With the study of adsorption in BEEF-vdW (on RPBE's structures), we obtain for the (100) Ag5Os4Re5Hf12 surface [Cmmm, orthorhombic] a BEEF-vdW ensemble standard deviation of the CO adsorption energy of 0.20 eV.